At the transition-state theory on optB88-vdW//r²SCAN+rVV10 (no better than guessing on published processes) level, the initial uptake of HfCl4 after the inhibitor butanethiol (100 Pa; a full layer wherever it stays) on clean TiC(100) vs. a-SiO2 with 4.1 OH/nm² (precursor gas at 10 Pa) (remark: r2SCAN+rVV10 missed its lab check on sticking probabilities; first steps on ideal surfaces, not a film's selectivity; one patch of a glass that a learned potential made; the slab has a lower form; this approach missed its lab check on selectivity) shows a log10 of the uptake rate on TiC(100) over that on SiO2 (150 °C) of 0.0, a log10 of the uptake rate on TiC(100) over that on SiO2 (250 °C) of 0.0 and a log10 of the uptake rate on TiC(100) over that on SiO2 (350 °C) of 0.1.